short-circuited Ag(001)/PbTiO3(001)/Ag(001) capacitor with a tetragonal P4mm film, 17 cation planes thick, ending in PbO, fcc Ag strained to fit the film, abrupt single-domain model, at the interface that the polarization points away from / r²SCAN+rVV10 (remark: not checked against measurements; the electrode is strained by up to 5.0%) / areal density of contacts from the film's O to the electrode's Ag 6.6 per nm² / shortest length of contacts from the film's O to the electrode's Ag 2.19 Å / mean length of contacts from the film's O to the electrode's Ag 2.19 Å / areal density of contacts from the film's Pb to the electrode's Ag 6.6 per nm² / shortest length of contacts from the film's Pb to the electrode's Ag 2.87 Å / mean length of contacts from the film's Pb to the electrode's Ag 2.87 Å
short-circuited Ag(001)/KNbO3(001)/Ag(001) capacitor with a tetragonal P4mm film, 16 cation planes thick, ending in NbO2 below and KO above, fcc Ag strained to fit the film, abrupt single-domain model, polarized toward the top interface, reached by spontaneous reversal from the opposite polarity, at the interface that the polarization points away from / r²SCAN+rVV10 (remark: not checked against measurements) / areal density of contacts from the film's O to the electrode's Ag 12.7 per nm² / shortest length of contacts from the film's O to the electrode's Ag 2.45 Å / mean length of contacts from the film's O to the electrode's Ag 2.46 Å / areal density of contacts from the film's Nb to the electrode's Ag 25.4 per nm² / shortest length of contacts from the film's Nb to the electrode's Ag 3.36 Å / mean length of contacts from the film's Nb to the electrode's Ag 3.36 Å